First-principles data

| Crystal | Space group | Case | Functional | Remark | Electron band mass [m0] |
|---|---|---|---|---|---|
| ZrSn2S6 | C2/m | - | r2SCAN+D3(BJ) | - | 0.78 |
| Mg₃P₂O₈ | R-3m | - | PBE | - | 0.40 |
| ScTaO₄ | Pc | - | PBEsol | - | 1.22 |
| Cd₃ZnSeSTe₂ | Cm | - | PBEsol | - | 0.06 |
| ordered GaSe₀.₅S₀.₅ | R3m | 2D form, 3L | PBE | doubtful | 0.18 |
| ScInAlN₃ | Cc | - | PBE | - | 0.45 |
| Mg₂ZnCl₆ | C2/m | - | r2SCAN+D3(BJ) | - | 0.58 |
| Sc₅InN₆ | Cmmm | - | vdW-DF-cx | - | 0.27 |
| Sn3V2O8 | C2 | sheet, 3 layers | rev-vdW-DF2 | - | 2.54 |
| MgSiAsP | I2₁2₁2₁ | - | r2SCAN+rVV10 | - | 0.34 |
| ZrGeSi₄O₁₂ | C222 | - | PBE | - | 0.71 |
| ordered Cd₀.₅Hg₀.₅Br₂ | C2/m | 2D form, 1 layer thick | PBE+D3(BJ) | - | 0.47 |